## hexagonal Nb$_{2}$Fe$_{3}$Cu in No. 194
r2SCAN results
volume: 13.5 Å³/atom

## Mg3Ga2 in R-3c
r2SCAN results
volume: 20.2 Å³/atom

## monoclinic CaDyCuTe$_{3}$ in No. 11
r2SCAN+rVV10 results
volume: 28.9 Å³/atom

## monoclinic BaSn$_{3}$Sb$_{2}$ in No. 12
r2SCAN+rVV10 results
volume: 31.9 Å³/atom